First-principles data

am-Al₂O₃ with a surface OH concentration of 7.2 per nm², surface O atom (bonded to H and 2 Al; donating an H bond to O; 2.5 Å below the adsorbate-free surface's top heavy atom) beside intact adsorbed Al(NMe2)3, surface concentration Γ = 0.90 nm⁻²
functional: r2SCAN+rVV10
remark: one small patch, and a learned potential made the glass; the surface is metastable, as it has a lower form; at best metastable, as a reacted form is lower; a bond of the surface opens
O-H bond distance: 1.02 Å
shortest O–Al bond length: 1.80 Å
d_max(O–Al): 1.81 Å
d(H···O) of the donated H-bond: 1.57 Å

α-cristobalite SiO₂(101) with 4.9 Q³ silanols/nm², surface O atom (bonded to H and Si, and to Hf of the adsorbate; level with the adsorbate-free surface's top heavy atom) beside the adsorbed product of the step O-Hf(OMe)3* → O-HfH(OMe)2* + H2C=O (earlier: Hf(OMe)4 monomer binds at O-H and loses OMe as MeOH), surface concentration Γ = 0.61 nm⁻²
functional: r2SCAN+rVV10
remark: the product may have lower forms
O-H bond distance: 0.97 Å
O-Si bond distance: 1.67 Å
O–Hf bond length to the adsorbate: 2.33 Å